First-principles data

crystal  space group  case  functional  remark  result
reaction TiCpCl3(g) + 4 Al(CH3)3(g) + 13/2 H2(g) → Al3Ti(s) + AlCl3(g) + CpH(g) + 12 CH4(g)  -  -  CCSD(T) with measured sublimation enthalpies and rev-vdW-DF2's formation energy of the solid  -  reaction enthalpy ΔH at T = 298 K -7.16 eV
gas-phase formation of Hf(SiH3)F3 and HF from HfF4 and SiH4 by silylation  -  -  ωB97M-V//ωB97X-D3(BJ)  -  Eckart tunneling correction factor for the highest transition state at 100 °C 1; Eckart tunneling correction factor for the highest transition state at 200 °C 1; Eckart tunneling correction factor for the highest transition state at 300 °C 1; Eckart tunneling correction factor for the highest transition state at 400 °C 1
Cl-covered Si(110)  -  reaction SiH4(g) + Cl* → H* + SiH3Cl(g) (exchange with a surface group; the two bonds swap partners) at a surface Si atom, 1.25 nm² cell  r2SCAN+rVV10  includes the strain of a crowded layer  d(H–Si) at the TS (bond formed) 1.65 Å; d(Si–Cl) at the TS (bond formed) 2.28 Å; d(H–Si) at the TS (bond cleaved) 1.84 Å; d(Si–Cl) at the TS (bond cleaved) 2.23 Å; lower bound on ν_imag at the transition state 225 cm⁻¹
a-SiO2 with 4.1 OH/nm²  -  reaction O-H* + O-Zr(C5H5)(NMe2)2* → (O)2Zr(C5H5)(NMe2)* + HNMe2 (later ligand exchange; following O-H* + ZrCp(NMe2)3 → O-Zr(C5H5)(NMe2)2* + HNMe2; the grafted Zr is bonded to one O of the surface), 1.45 nm² supercell  transition-state theory on rev-vdW-DF2//r2SCAN+rVV10  r2SCAN+rVV10 missed its lab check on barriers; one patch of a glass that a learned potential made  log₁₀ of the first-order rate constant for barrier crossing at 100 °C, in s⁻¹ 8.9; log₁₀ of the first-order rate constant for barrier crossing at 200 °C, in s⁻¹ 9.7; log₁₀ of the first-order rate constant for barrier crossing at 300 °C, in s⁻¹ 10.3; log₁₀ of the first-order rate constant for barrier crossing at 400 °C, in s⁻¹ 10.6
LaAg2  Imma  r2SCAN structure, axes a < b < c  HSE06 hybrid DFT  -  average Fermi velocity 5.29 ×10⁵ m/s
low-density a-InGaZnO4 (ρ = 5.53 g/cm³)  -  O atom (bonded to 1 In, 1 Ga and 2 Zn; 3.33 Å from the defect) at interstitial H (charge -1; as H on metal; nearest metals Zn at 1.6 Å, Zn at 1.7 Å, In at 3.2 Å, In at 3.4 Å and Zn at 3.4 Å)  LAK on r2SCAN geometries  such values missed their lab check; a learned potential made the glass; usually not the lowest form at this charge  ¹⁷O quadrupole coupling C_Q (eQV_zz/h) 1.36 MHz
pair of bare Cu(111) and, as its reference, amorphous SiO2 with 4.1 OH/nm²  -  initial uptake of trimethylaluminium after the inhibitor acetic acid (100 Pa; a full layer wherever it stays), 10 Pa precursor partial pressure  transition-state theory on r2SCAN+rVV10 (no better than guessing on published processes)  this method missed its lab check on sticking probabilities; first steps on ideal surfaces, not a film's selectivity; one patch of a glass that a learned potential made; the limits are for a further step that takes 1 s or no time; the slab has a lower form; this approach missed its lab check on selectivity; uptake on Cu(111) is rough; uptake on SiO2 may be too low  lower limit of log10 of the uptake-rate ratio Cu(111)/SiO2 at 150 °C -3.1; upper estimate of log10 of the uptake rate on Cu(111) relative to SiO2 at 150 °C 0.4
two-atom system of uncharged Cl and Sn in free space  -  lowest electronic state found, relative to the separated-atom limit  scalar-relativistic CCSD(T)  not checked against measurements; less sure, as one determinant describes the pair poorly  E_int at R = 0.5 Å 1547.9 eV
Rh(C2H5)F5* + H* → RhF5* + C2H6* on Rh(111)  -  -  RPBE//rev-vdW-DF2  this method puts whole depositions too far uphill  surface reaction energy ΔE, each adsorbate in its own cell -0.21 eV
amorphous In-Ga-Zn-O (In:Ga:Zn = 2:1:1)  -  O atom (bonded to 2 In, 1 Ga and 1 Zn; 3.42 Å from the defect) at an O vacancy (charge 0; the missing O was bonded to 2 In, 1 Ga and 1 Zn; nearest metals Zn at 1.4 Å, In at 2.3 Å, In at 2.4 Å, Ga at 2.4 Å and Zn at 3.5 Å)  LAK on r2SCAN geometries  such values missed their lab check; a learned potential made the glass; it may ionize in a larger cell  ¹⁷O quadrupole coupling C_Q (eQV_zz/h) -2.33 MHz
wurtzite GaN with Fe on 8.33% of the cation sites  -  stress-free, one quasi-random Ga44Fe4N48 cell  r2SCAN+rVV10  -  ρ 6.043 g/cm³; effective polar phonon frequency normal to the c axis 551 cm⁻¹; effective IR-active phonon frequency for E ∥ c 527 cm⁻¹
Ti5Si3  P63/mcm  N interstitial (N_i)  DFT (PBEsol)  not checked against measurements  ΔE_f relative to the most stable N site (Ti-rich limit set by E_f = 0 for a native defect) 0.00 eV; ΔE_f relative to the most stable N site (Si-rich limit set by E_f = 0 for a native defect) 0.00 eV; defect formation energy relative to the lowest-energy N site, with chemical potentials halfway between their extremes 0.00 eV
substitutional Al on the Mo site in freestanding 2H-MoTe2 monolayer  -  -  HSE06 hybrid DFT  such sites, shapes and spins missed their lab check  d_NN(Al–Te), q = +1 2.67 Å; net atomic charge of Al from Bader analysis, charge state +1 1.94 e; d_NN(Al–Te), q = 0 2.76 Å; net atomic charge of Al from Bader analysis, charge state 0 1.98 e; d_NN(Al–Te), q = -1 2.75 Å; net atomic charge of Al from Bader analysis, charge state -1 1.99 e
a-Al2O3 (7.2 OH/nm²)  -  reaction phenol → OPh* + H* (by O-H scission), 1.11 nm² supercell, gas pressure 10 Pa  transition-state theory on r2SCAN+rVV10  this method missed its lab check on sticking probabilities; a lower path may exist; includes a surface proton's move; one patch of a glass that a learned potential made; the slab has a lower form; with estimated vibrations  base-10 logarithm of the Arrhenius A factor for reaction from the adsorbed precursor state in s⁻¹ at 250 °C 12.6; log10 k_fwd (k_fwd in s⁻¹, adsorbed reactant) at 250 °C 5.6
OsOCl⁻(g) → OsCl(g) + O⁻(g)  -  -  ωB97M-V//ωB97X-D3(BJ)  not checked against measurements; unsure, as CCSD(T) disagrees; spin-contaminated  dissociation energy D_0 6.65 eV
tricarbonyl(2,3-dimethylbutadiene)ruthenium adsorbed on β-Si3N4(0001) with 6.0 NH2 and 6.0 NH per nm²  -  0.67 intact molecules per nm²  RPBE-D3//r2SCAN+rVV10  not checked against measurements  E_ads (negative for stable adsorption) -0.62 eV
gas-phase dissociation mmp → Me2CO + CH2OMe  -  parent molecule: 1-methoxy-2-methyl-2-propoxyl radical  r2SCAN-D4//ωB97X-D3(BJ)  not checked against measurements  ΔE_diss(0 K) 0.03 eV
Ce-doped tetragonal HfO2 (P42/nmc) with 18.8% of the cation sites substituted  -  relaxed lattice parameters and positions (zero stress), one Hf26Ce6O64 SQS, no configurational averaging  r2SCAN+rVV10  the tetragonal cell is distorted, and is tetragonal only on average  mean Born charge of cerium 5.38 e; mean Born charge of hafnium 5.33 e; mean Born charge of oxygen -2.67 e
amorphous In-Ga-Zn oxide (In:Ga:Zn = 2:2:1)  -  O atom (bonded to 1 In and 2 Zn; 2.84 Å from the defect) at interstitial H (charge -1; as H on metal; nearest metals In at 1.8 Å, In at 2.1 Å, Ga at 3.3 Å, Zn at 3.4 Å and In at 3.6 Å)  LAK on r2SCAN geometries  such values missed their lab check; a learned potential made the glass; usually not the lowest form at this charge  ¹⁷O quadrupole coupling C_Q (eQV_zz/h) 4.19 MHz
the gas-phase reaction [CoI2]2 → 2 CoI2  -  -  a collision-limit estimate on PBE0-D3(BJ)  not checked against measurements; a ground state's spin is unsure; spin-orbit coupling is treated only roughly  log10 of the upper-bound first-order rate constant (s⁻¹) in the high-pressure limit at 200 °C 2.0; log10 of the upper-bound first-order rate constant (s⁻¹) in the high-pressure limit at 300 °C 4.8; log10 of the upper-bound first-order rate constant (s⁻¹) in the high-pressure limit at 400 °C 6.7
rutile TiO2  -  (100) film strained 50% of the way to the lattice of IrO2, space group Pnn2, the ideal rutile cell's axes, single domain at 0 K and fixed strain  DFT (PBEsol)  the same calculation in r2SCAN+rVV10 missed its lab check; functionals give different space groups; the cell is polar, so this may be a frozen ferroelectric's response; undoped rutile TiO2 comes out much too soft  large-signal out-of-plane permittivity over ±1 MV/cm 136; P(1 MV/cm) − P(0) along the film normal 11.96 μC/cm²; stored energy density at an out-of-plane field of 1 MV/cm 6.09 J/cm³
the gas-phase dissociative ionization e⁻ + Fe(CO)4(NH3) → Fe(CO)3(NH3)⁺ + CO + 2 e⁻  -  -  PBE0-D3(BJ)//ωB97X-D3(BJ)  not checked against measurements; the double hybrid and the other functionals disagree; a ground state's spin is unsure  thermodynamic threshold (T = 0 K) 7.59 eV
gas-phase dissociative ionization e⁻ + PH(tBu) → P(tBu) + H⁺ + 2 e⁻  -  -  PBE0-D3(BJ)//ωB97X-D3(BJ)  not checked against measurements  thermodynamic threshold (T = 0 K) 16.78 eV
m-HfO2  -  complex formed by substitutional C on the O site and substitutional C on the O site (CO–CO), charge -1, spin 1/2, on the O site with 4 Hf at a mean 2.20 Å and the O site with 3 Hf at a mean 2.08 Å, about C1 symmetry, nucleus: O with 3 Hf at 2.02 to 2.14 Å, 2.97 Å from the atom with the most spin  PBEsol on HSE06 geometries  -  ¹⁷O A_iso -3.32 MHz; ¹⁷O dipolar hyperfine coupling T (A∥ = a_iso + 2T) -3.38 MHz; ¹⁷O quadrupole coupling constant 0.38 MHz; Voronoi spin population of the atom 0.029 electrons